Computed values

PBEsol+SOC predicts that the (100) surface of DyAgTe2 (P-421m) (3.5 Å film) has a magnetic moment per atom of 1.2 μ_B/atom.
GGA-PBEsol gives the (0001) surface of TaCo2Ni (R-3m) (6.2 Å film) a magnetic moment per atom of 0.3 μ_B/atom.
HSE predicts that MnPt2Al (P4/mmm) (remark: not the ground state) has a magnetic moment per atom of 1.1 μ_B/atom.
vdW-DF-cx gives the (110) face of tetragonal Pd-Ni-Cu compound PdNiCu (#107) (7.5 Å thick film) a magnetic moment per atom of 0.3 μ_B/atom.
GGA-PBEsol predicts that the (110) surface of MnAu2Ga (Fm-3m) (6.7 Å film) has a magnetic moment per atom of 1.1 μ_B/atom.
BEEF-vdW gives UNI (P4/nmm) a magnetic moment per atom of 0.7 μ_B/atom.
HSE gives triclinic vanadium titanium oxide V2Ti2O7 (#2) a magnetic moment per atom of 0.4 μ_B/atom.
GGA-PBEsol predicts that low-temperature orthorhombic La2NiO4 has a magnetic moment per atom of 0.1 μ_B/atom.
HSEsol gives the (11-20) face of trigonal manganese rhodium antimonide Mn2Rh3Sb (#164) (8.7 Å thick film) a magnetic moment per atom of 1.6 μ_B/atom.
PBEsol+U gives fluorite neptunium dioxide a magnetic moment per atom of 1.0 μ_B/atom.
r²SCAN predicts that UHg2 (P6/mmm) has a magnetic moment per atom of 1.1 μ_B/atom.
BEEF-vdW gives orthorhombic terbium iridium boride TbIr2B2 (#70) a magnetic moment per atom of 1.1 μ_B/atom.
N12-SX predicts that TmCrO4 (I41/amd) (remark: doubtful: the run may have ended in a false, metastable or unconverged electronic or spin state) has a magnetic moment per atom of 0.5 μ_B/atom.
SCAN+rVV10 predicts that orthorhombic rubidium titanium fluoride Rb2TiF5 (#71) has a magnetic moment per atom of 0.1 μ_B/atom.
PBEsol+SOC predicts that the (100) face of tetragonal PSU (#129) (7.4 Å thick film) has a magnetic moment per atom of 0.5 μ_B/atom.
WC predicts that the (010) surface of La2ScTiO6 (P21/c) (11.3 Å film) has a magnetic moment per atom of 0.1 μ_B/atom.
HSE predicts that the (101) face of tetragonal barium iron silicide BaFe2Si2 (#139) (11.4 Å thick film) has a magnetic moment per atom of 0.9 μ_B/atom.
r²SCAN predicts that the (10-10) face of trigonal cesium uranium iodide Cs2UI6 (#164) (14.3 Å thick film) has a magnetic moment per atom of 0.2 μ_B/atom.
GGA-PBEsol predicts that a (100)-oriented film of Pd-Ni compound Pd5Ni7 (thickness ≈ 12 Å, indexed as {10-12} in the underlying hexagonal cell, Ge substituted for the outermost Pd) has a magnetic moment per atom of 0.4 μ_B/atom.
LDA gives the (11-20) surface of U2SbN2 (P-3m1) (3.8 Å film) a magnetic moment per atom of 0.6 μ_B/atom.
r2SCAN+rVV10 predicts that a sheet of Li2IrCl6 (R-3) (2 layers) has a magnetic moment per atom of 0.1 μ_B/atom.
r²SCAN predicts that the (10-10) face of hexagonal Ti-Fe-Al compound Ti2FeAl3 (#194) (8.7 Å thick film) has a magnetic moment per atom of 0.5 μ_B/atom.
HSE predicts that the (11-20) surface of BaIrPdO6 (P312) (10.5 Å film) has a magnetic moment per atom of 0.0 μ_B/atom.
GGA-PBEsol predicts that the (100) face of tetragonal triiron aluminide (Fe3Al) (#139) (6.0 Å thick film) has a magnetic moment per atom of 1.6 μ_B/atom.
GGA-PBEsol predicts that tetragonal Cr-Fe-Ru compound Cr12Fe2Ru (#87) has a magnetic moment per atom of 0.2 μ_B/atom.
LDA gives the (100) face of tetragonal sodium iron antimonide NaFe2Sb2 (#139) (3.5 Å thick film) a magnetic moment per atom of 1.0 μ_B/atom.
GGA-PBEsol gives the (100) surface of EuIn2Ir4Ge4 (I-42m) (10.4 Å film) a magnetic moment per atom of 0.6 μ_B/atom.
rVV10 gives monoclinic iron niobium sulfide FeNb2S6 (#12) a magnetic moment per atom of 0.2 μ_B/atom.
GGA-PBEsol predicts that monoclinic Fe-Co-Pt-Ni compound Fe3CoPt4Ni6 (#6) has a magnetic moment per atom of 1.1 μ_B/atom.
r²SCAN gives AgMnO2 (C2/m) (remark: not the ground state) a magnetic moment per atom of 1.0 μ_B/atom.
r²SCAN predicts that monoclinic indium titanium tin oxide In3TiSn2O6 (#12) has a magnetic moment per atom of 0.1 μ_B/atom.
PBEsol+SOC gives cubic Rh-Ni compound RhNi3 (#221) a magnetic moment per atom of 0.6 μ_B/atom.